Computed values

Crystal  Space group  Case  Theory  Remark  Result
surface step AlH(N(CH3)2)* → AlH* + N(CH3)2* on the Al/Co-terminated CoAl(110) surface  -  -  rev-vdW-DF2  this method missed its lab check  activation barrier from the adsorbed reactant 1.24 eV
dissociation of gaseous Au(PH3) into Au and PH3  -  -  PBE0-D3(BJ)//ωB97X-D3(BJ)  not checked against measurements  bond dissociation energy at 0 K 0.92 eV
the gas-phase reaction RuO4 + B(OH)(OSiH3)2 → RuO3(OB(OSiH3)2)(OH)  -  second reactant: a molecular model of boron's hydroxyl; surface modeled: silica  transition-state theory with Eckart tunneling on PW6B95-D3(BJ)//ωB97X-D3(BJ)  not checked against measurements  log10 of the rate constant in cm³ molecule⁻¹ s⁻¹ (100 °C, high-pressure limit) -31.7; log10 of the rate constant in cm³ molecule⁻¹ s⁻¹ (200 °C, high-pressure limit) -28.1; log10 of the rate constant in cm³ molecule⁻¹ s⁻¹ (300 °C, high-pressure limit) -25.7; log10 of the rate constant in cm³ molecule⁻¹ s⁻¹ (400 °C, high-pressure limit) -24.0
P21/c Hf0.5Zr0.5O2 with 18.8% of the cations replaced by La, charge-balanced by O vacancies at 4.69% site concentration  -  zero external stress, random alloy modelled by one Hf13Zr13La6O61 SQS  r2SCAN  the monoclinic phase is strongly distorted  mean static permittivity (at fixed strain) 20.8; lowest principal static permittivity (at fixed strain) 17.8; middle principal static permittivity (at fixed strain) 21.1; highest principal static permittivity (at fixed strain) 23.4
solid Ga(C7H13N)(N3)H2 (C7H13N has SMILES C1CN2CCC1CC2)  -  molecular crystal, space group P21/c, 8 formula units per primitive cell, an ordered model of a disordered crystal  r2SCAN-D4//rev-vdW-DF2  the same calculation in rev-vdW-DF2 missed its lab check on differences between like compounds  static sublimation energy (no vibrations) 105.9 kJ/mol; sublimation enthalpy at 298 K (estimated as the static energy minus 2RT) 101.0 kJ/mol; D4 dispersion part of the static sublimation energy 51.8 kJ/mol
Cl-passivated Si(110)  -  reaction H(g) + Cl* → HCl(g) (abstraction by a radical) at a surface Si atom, 1.25 nm² surface cell  RPBE//r2SCAN+rVV10  r2SCAN+rVV10 missed its lab check on barriers; includes the strain of a crowded layer  activation barrier (from the adsorbed state) 0.15 eV; transition-state energy (relative to the separated reactants) 0.23 eV; reverse barrier (from the adsorbed products) 1.61 eV; overall barrier (largest rise from any state to a later one, desorption included) 0.23 eV
one In atom on substrate-free monolayer 1H-MoS2 with an isolated O_S point defect in the top S sublayer  -  -  RPBE on r2SCAN+rVV10 geometries  the same calculation in r2SCAN+rVV10 missed its lab check  binding energy (at its deepest site, against the free atom, positive if bound) 0.93 eV; energy relative to the free atom (at the transition state for passing through) 6.36 eV; energy relative to an adatom on the pristine sheet (at its deepest site) -0.26 eV; energy relative to an adatom on the pristine sheet (at the transition state for passing through) 7.03 eV
rutile SnO2  P42/mnm  Ni on Sn's site, neutral  PBEsol  -  distance from Ni to O (the 4 nearest O) 1.93 Å; stretching force constant between Ni and O (the 4 nearest O) 4.7 eV/Å²; distance from Ni to O (the 5th to 6th nearest O) 1.94 Å; stretching force constant between Ni and O (the 5th to 6th nearest O) 3.7 eV/Å²
free-standing HfO2 slab (parent phase: non-polar orthorhombic Pbcn, orientation: (001), cation layers: 8)  -  clean slab, indexed to a 4.9 × 5.7 × 5.2 Å bulk cell  HSE06 on r2SCAN+rVV10 geometries  not checked against measurements; the k-mesh can miss a band edge  ionisation energy (mean of both faces) 7.56 eV; electron affinity (mean of both faces) 2.42 eV; computed band gap (counting any surface states) 5.14 eV
molybdenum thermal ALD on the Mo(110) surface by alternating MoBr4 and N2H4 pulses  -  doses: 10 Pa for 2 s then 100 Pa for 10 s, with 5 s purges  a mean-field microkinetic model on RPBE//rev-vdW-DF2 (worse than guessing on published processes)  this model missed its lab check; saturation is unsure, as dense layers rebuild the surface; etching; that may be false, as this functional puts deposition too far uphill; etching may be this functional's error  net Mo growth per cycle (400 °C) -1.0 atoms/nm²
aqueous-phase reaction of H2O with SiH2F-SiH3 (Si cluster model) that breaks the Si-Si bond  -  associative reaction in pure water with 3 more waters included explicitly  ωB97M-V/C-PCM//B3LYP-D4  this method missed its lab check; in ωB97M-V/SMD it lies below a neighboring minimum, so is no barrier from that side  Gibbs energy of the first transition state relative to the separated reactants (Si-O forms and 2 H transfers, 25 °C) 70.6 kJ/mol
amorphous SiO2 with 4.1 OH/nm²  -  reaction [C4H7O2]* + Mo(CO)6 → [C4H7O2]Mo(CO)5* + CO at a full inhibitor layer of butanoic acid (bound by nPrCOOH + OH* → C4H7O2* + H2O; 3.4 per nm²), less one molecule per cell,, 1.45 nm² supercell  ωB97M-V//r2SCAN+rVV10  not checked against measurements; a higher saddle may lie on the way; an unconfirmed saddle; one patch of a glass that a learned potential made; the slab has a lower form  transition-state energy (relative to the separated reactants) 0.50 eV; activation barrier (from the adsorbed state) 1.23 eV
Mo(NtBu)2(NMe2)2 adsorbed on bare Ru(0001)  -  molecularly adsorbed at 0.63 per nm²  r2SCAN+rVV10  partly dissociated, with a bond stretched by over 18%  deformation energy of the surface 0.52 eV; deformation energy of the adsorbate 6.55 eV; interaction energy of the deformed adsorbate and surface -11.54 eV; nonlocal dispersion term of the adsorption energy -1.93 eV
a-Si3N4 with 4.3 NH2/nm² and 4.3 NH/nm²  -  reaction N-H* + Hf(NO3)4 → N-Hf(NO3)3* + HNO3 at a full inhibitor layer of acetylacetone (enol) (bound by Hacac + NH2* → C5H7O2* + NH3; 3.4 per nm²), less one molecule per cell,, 1.16 nm² supercell, gas pressure 10 Pa  transition-state theory on rev-vdW-DF2//r2SCAN+rVV10  not checked against measurements; from a constrained structure, not a true saddle; its edge-sharing tetrahedra may be unusually reactive; one patch of a glass that a learned potential made; the slab has a lower form; the true top may be higher; with estimated vibrations  log10 of the net rate per site in s⁻¹, ignoring competing reactions (150 °C) -20.5; log10 of the net rate per site in s⁻¹, ignoring competing reactions (250 °C) -16.7; log10 of the net rate per site in s⁻¹, ignoring competing reactions (350 °C) -14.6
stack of α-In2Se3-type In2S3 (fourfold side down), α-In2Se3-type In2S3 (fourfold side up) and α-In2Se3-type In2S3 (fourfold side down) (bottom to top) in AbBcA BaCcB CaAbC stacking  -  atomic planes listed from the bottom, A/B/C for anions and a/b/c for cations  rev-vdW-DF2 with spin-orbit coupling  not checked against measurements  valence band maximum relative to the vacuum above (at 0.41 of the way from Γ to K) -7.060 eV; share of the valence band maximum on layer 1 from the bottom 51 %; share of the valence band maximum on layer 2 from the bottom 49 %; share of the valence band maximum on layer 3 from the bottom 0.00 %; conduction band minimum relative to the vacuum above (at Γ) -6.308 eV; share of the conduction band minimum on layer 1 from the bottom 14 %
bare Pnma-NiSi(010) (shortest cell edge along b)  -  Cl atom (bonded to Si of the surface; one of 2 alike) of reacted Cl2 (split into 2 × Cl (on Si)), surface coverage 0.89 nm⁻²  PBEsol ΔSCF on r2SCAN+rVV10 geometries  its lab check passed, but had no case like this; the thin slab distorts; the surface is metastable, as it has a lower form; other products may be lower  core-level Cl 2p3/2 binding energy (from the Fermi level, calibrated to one measured line) 198.63 eV
ZrSiO4 in non-crystalline form  -  reaction Si-O + H2O → Si-OH + H-O of one molecule with one Si-O bond, at one 1.64 Å bond picked for a low transition state, with the attacked Si bonded to 4 O, and the leaving O to 1 Si and 2 Zr at angles of 100° and 137° to the bond, at the transition state  r2SCAN+rVV10  a learned potential made the glass; other bonds change too; the highest of 2 saddles; the attacked bond doesn't fully break  imaginary wavenumber with the rest of the glass held still 602 cm-1; distance from the attacked Si to the leaving O 1.66 Å; distance from the attacked Si to the molecule's O 2.88 Å; distance from the molecule's O to the transferred H 1.40 Å; distance from the leaving O to the transferred H 1.13 Å
diamond-cubic Ge  #227  (H_i–N_Ge) defect complex, experimental lattice constants, q = 0, C_3v point group  RPBE  -  bond length H-N (at the defect, 64-site cell, one k-point) 1.062 Å
(111)-oriented CoSi2 with a bare surface ending in the atomic planes Si, Co, Si  -  C atom (bonded to 2 H, N and C; one of 2 alike) of intact adsorbed HNEt2, surface coverage 0.91 nm⁻²  r2SCAN+rVV10  -  bond length C-H 1.09 Å; bond length C-N 1.50 Å; bond length C-C 1.51 Å; height above the adsorbate-free surface's top heavy atom 2.6 Å
the 180° domain wall on (100) in tetragonal KNbO3  -  at -2% biaxial strain across the polar axis  r2SCAN+rVV10  not checked against measurements  computed band gap (of a single domain, on the supercell's k-mesh) 2.14 eV; computed band gap (with the walls, on the supercell's k-mesh) 2.13 eV; valence band edge relative to a single domain's 0.00 eV; conduction band edge relative to a single domain's -0.01 eV
a-InZnO (In:Zn = 1:3)  -  In atom (bonded to 5 O; 2.68 Å from the defect) at interstitial H (charge +1; as a hydroxyl; nearest metals Zn at 2.2 Å, Zn at 2.3 Å, In at 2.7 Å, In at 2.8 Å and Zn at 2.9 Å)  r2SCAN  not checked against measurements; a learned potential made the glass; without the cell's charged background, about 0.2 eV higher per unit of positive charge; with the core hole its sign may differ  initial-state In 1s binding-energy shift (relative to its element's mean in the defect-free film) 0.22 eV; initial-state In 1s binding-energy shift (relative to the same atom without the defect) 0.09 eV
the aqueous oxidation of the Ge-Ge bond of Ge(OH)3-GeH3 (a cluster model of germanium) by HO2⁻  -  3 further explicit waters, etchant at 1 mol/L, multistep oxidation  ωB97M-V/C-PCM//B3LYP-D4  this method missed its lab check; probably too high, as this functional overestimates saddles with a long O-O bond  Gibbs energy of the second transition state relative to the separated reactants (Ge-O forms, Ge-Ge breaks, O-O breaks and 2 H transfers, 25 °C) 58.4 kJ/mol
gaseous MoCl4(PMe3)  -  name: tetrachloro(trimethylphosphine)molybdenum  PBE0-D3(BJ)//ωB97X-D3(BJ)  not checked against measurements  vertical ionization energy 8.11 eV; adiabatic ionization energy 7.94 eV; vertical electron affinity 1.78 eV; adiabatic electron affinity 2.59 eV; anion vertical detachment energy 3.13 eV
orthorhombic Pca2_1 HfO2 with Gd and Ce on 6.25% and 3.12% of the cation sites and compensating V_O on 1.56% of the O sites  -  zero external stress, random alloy modelled by one Hf29Gd2CeO63 SQS  LDA  not checked against measurements  Hill bulk modulus 228 GPa; Hill shear modulus 106 GPa